Relaxed structures from a DFT study of the reaction Ge* + SiCl4(g) → [1 Si in Ge's place]* + GeCl4(g) at a top Ge atom (originally bonded to 5 O) on bare rutile GeO2(110)

They can include metastable forms and reference structures, such as a clean host or a free molecule. Learned potentials proposed many of the starting structures, and made any amorphous part.

A slab (Ge63O128Si), relaxed in r2SCAN+rVV10 with the first 96 atoms held:
192
Lattice="13.0533 0 0 -5.9274 10.9367 0 0 0 32.5" pbc="T T F"
O 6.525 0 6
O 9.047 1.367 6
O 11.57 2.734 6
O 1.039 4.101 6
O 3.561 5.469 6
O 6.084 6.836 6
O 8.606 8.203 6
O -1.925 9.57 6
Ge 7.786 0.684 7.066
Ge 10.309 2.051 7.066
Ge -0.222 3.418 7.066
Ge 2.3 4.785 7.066
Ge 4.822 6.152 7.066
Ge 7.345 7.519 7.066
Ge -3.186 8.886 7.066
Ge -0.664 10.253 7.066
O 11.24 0.332 7.162
O 4.332 1.034 7.163
O 0.709 1.699 7.162
O 6.855 2.402 7.163
O 3.231 3.066 7.162
O 9.377 3.769 7.163
O 5.753 4.434 7.162
O -1.154 5.136 7.163
O 8.276 5.801 7.162
O 1.369 6.503 7.163
O -2.255 7.168 7.162
O 3.891 7.87 7.163
O 0.267 8.535 7.162
O 6.414 9.237 7.163
O 2.79 9.902 7.162
O -4.117 10.604 7.163
Ge 13.052 0 7.459
Ge 2.521 1.367 7.459
Ge 5.043 2.734 7.459
Ge 7.566 4.101 7.459
Ge 10.088 5.468 7.459
Ge -0.443 6.835 7.459
Ge 2.079 8.203 7.459
Ge 4.602 9.57 7.459
O 6.525 0 8.44
O 9.047 1.367 8.44
O 11.569 2.734 8.44
O 1.038 4.101 8.44
O 3.561 5.468 8.44
O 6.083 6.835 8.44
O 8.606 8.202 8.44
O -1.925 9.569 8.44
O 13.051 0 9.256
O 2.52 1.367 9.256
O 5.043 2.734 9.256
O 7.565 4.101 9.256
O 10.087 5.468 9.256
O -0.444 6.836 9.256
O 2.079 8.203 9.256
O 4.601 9.57 9.256
Ge 6.524 0 10.282
Ge 9.046 1.367 10.282
Ge 11.569 2.734 10.282
Ge 1.038 4.101 10.282
Ge 3.56 5.468 10.282
Ge 6.083 6.835 10.282
Ge 8.605 8.202 10.282
Ge -1.926 9.569 10.282
O 4.682 0.388 10.39
O 10.889 0.978 10.391
O 7.204 1.756 10.39
O 0.358 2.345 10.391
O 9.727 3.123 10.39
O 2.88 3.713 10.391
O -0.804 4.49 10.39
O 5.403 5.08 10.391
O 1.718 5.857 10.39
O 7.925 6.447 10.391
O 4.241 7.224 10.39
O -2.606 7.814 10.391
O 6.763 8.591 10.39
O -0.083 9.181 10.391
O -3.768 9.958 10.39
O 2.439 10.548 10.391
Ge 1.259 0.683 10.512
Ge 3.781 2.051 10.512
Ge 6.304 3.418 10.512
Ge 8.826 4.785 10.512
Ge -1.705 6.152 10.512
Ge 0.818 7.519 10.512
Ge 3.34 8.886 10.512
Ge 5.862 10.253 10.512
O 13.051 0 11.677
O 2.52 1.367 11.677
O 5.043 2.734 11.677
O 7.565 4.101 11.677
O 10.087 5.468 11.677
O -0.444 6.835 11.677
O 2.079 8.202 11.677
O 4.601 9.569 11.677
O 6.523 0 12.249
O 9.046 1.367 12.249
O -1.484 2.735 12.249
O 8.603 8.202 12.25
O 1.038 4.101 12.25
O 3.562 5.47 12.25
O 6.083 6.836 12.261
O -1.926 9.57 12.25
Ge 7.785 0.683 13.414
Ge 10.308 2.051 13.414
Ge -0.223 3.418 13.415
Ge 2.3 4.785 13.412
Ge 4.823 6.153 13.419
Ge 7.343 7.518 13.419
Ge -3.188 8.886 13.412
Ge -0.665 10.253 13.415
O 11.21 0.39 13.528
O 4.362 0.98 13.536
O 0.678 1.755 13.536
O 6.883 2.345 13.529
O 3.201 3.124 13.533
O 9.409 3.714 13.529
O 5.726 4.493 13.536
O -1.124 5.081 13.536
O 8.241 5.855 13.536
O 1.399 6.447 13.534
O -2.287 7.224 13.533
O 3.925 7.816 13.536
O 0.237 8.59 13.536
O 6.44 9.179 13.537
O 2.757 9.958 13.528
O -4.088 10.547 13.534
Ge 13.051 -0.001 13.643
Ge 2.52 1.367 13.645
Ge 5.043 2.736 13.643
Ge 7.567 4.097 13.64
Ge 10.086 5.469 13.643
Ge -0.444 6.836 13.645
Ge 2.08 8.202 13.643
Ge 4.599 9.574 13.639
O 9.046 1.367 14.67
O -1.482 2.735 14.67
O 1.041 4.103 14.672
O 3.566 5.471 14.667
O 6.083 6.835 14.707
O 8.599 8.199 14.667
O -1.929 9.568 14.672
O 0.595 10.935 14.671
O 2.52 1.368 15.485
O 5.044 2.744 15.482
O 7.578 4.076 15.476
O 10.078 5.473 15.482
O -0.444 6.836 15.485
O 2.087 8.2 15.482
O 4.587 9.596 15.476
O 7.121 10.928 15.482
Si 6.082 6.836 16.387
Ge 9.046 1.367 16.469
Ge -1.483 2.736 16.467
Ge 1.052 4.11 16.467
Ge 3.602 5.491 16.459
Ge 8.563 8.18 16.459
Ge -1.941 9.562 16.467
Ge 0.594 10.935 16.467
O 5.444 5.212 16.707
O 7.791 6.484 16.707
O 4.373 7.188 16.706
O 6.72 8.459 16.706
O 4.706 0.33 16.765
O 10.862 1.036 16.763
O 7.229 1.698 16.762
O 0.332 2.405 16.766
O 9.76 3.07 16.762
Ge 6.307 3.434 16.848
O 2.871 3.785 16.758
O -0.77 4.437 16.764
Ge 8.808 4.79 16.848
O 1.773 5.811 16.756
O -2.662 7.861 16.758
Ge 3.355 8.881 16.848
O -0.12 9.234 16.766
O -3.76 9.886 16.756
Ge 5.856 10.236 16.848
O 2.404 10.602 16.763
Ge 1.255 0.677 16.857
Ge 3.781 2.057 16.857
Ge -1.713 6.154 16.857
Ge 0.823 7.517 16.857
O 2.519 1.366 17.922
O 5.037 2.77 17.915
O 7.571 4.088 17.925
O 10.058 5.491 17.915
O -0.445 6.834 17.922
O 2.106 8.179 17.915
O 4.593 9.581 17.925
O 7.126 10.9 17.915
